Simulation summary

formula; space group; case; functional; remark; result
Cs2AgRhCl6; P-3m1, #164; -; PBEsol; without LO-TO splitting; highest zone-center phonon frequency 314 cm-1
Al2B3N5; R3m, #160; -0.75% biaxial strain in the (0001) plane; HSE06; -; computed smallest direct gap 5.063 eV
NiAgIn2; P-3m1, #164; -; PBEsol; -; volume 19.5 Å³/atom
Li2CdGeBr6; R3, #146; -; optB88-vdW; -; "elastic constant C13 20.22 GPa; elastic constant C33 43.13 GPa; elastic constant C44 11.57 GPa; Poisson's ratio (Hill average) 0.326; longitudinal speed of sound in a polycrystal 3.184 km/s; transverse speed of sound in a polycrystal 1.619 km/s"
LaPtP; P-6m2, #187; -; PET-OMAD-S (machine-learned potential); without LO-TO splitting; highest zone-center phonon frequency 278 cm-1
Pb2Cd2S3Te; Pm; -; r²SCAN; without LO-TO splitting; highest zone-center phonon frequency 287 cm-1
FeAl2; Fddd, #70; -; r²SCAN+rVV10; -; volume 12.5 Å³/atom
NbTiMo4; Cmm2; -; optB88-vdW; -; density of states within about 0.2 eV of the Fermi level 0.846 states/eV per atom